Calculations on orthorhombic VS3 (Cmcm) (with the lattice vectors of NbS3) with r2SCAN+D3(BJ) yield a net spin moment of 0.2 μB/atom.

With SOGGA11, we obtain for Co5Al (P-62m) a net spin moment of 1.2 μB/atom.

Calculations on trigonal NiPd2 (P-3m1) with r2SCAN yield a net spin moment of 0.6 μB/atom.

With LDA, we obtain for tetragonal Al2MnV (P4/mmm) (under biaxial strain of +3% in the (001) plane, other dimensions fixed) a net spin moment of 0.5 μB/atom.

Calculations on PbCrF6 (R-3m) with PBEsol+SOC yield a net spin moment of 0.2 μB/atom.

Calculations on monoclinic GaCr (P21) with r2SCAN yield a net spin moment of 0.0 μB/atom.

Calculations on Fe2Rh5Pt (I4/mmm) (+1.5% biaxial strain in the (001) plane) with OFR2 yield a net spin moment of 1.0 μB/atom.

Calculations on tetragonal AlMo2Co3 (P4/mmm) (with the lattice vectors of Ti3Mo2Al) with PBEsol+SOC yield a net spin moment of 0.9 μB/atom.

Calculations on hexagonal In3AuPt2Gd3 (P-62m) (with the lattice vectors of La3Pt2AuIn3) with v2-sregTM yield a net spin moment of 2.4 μB/atom.

With PBEsol, we obtain for tetragonal CrCu2GeSe4 (I-42m) ((001) plane strained biaxially by +3%) a net spin moment of 0.5 μB/atom.

With PBEsol+SOC, we obtain for rhombohedral ErRbS2 (R-3m) (under 2 GPa pressure) a net spin moment of 0.7 μB/atom.

With PBEsol, we obtain for trigonal NiMnTe2O8 (P-3m1) a net spin moment of 0.2 μB/atom.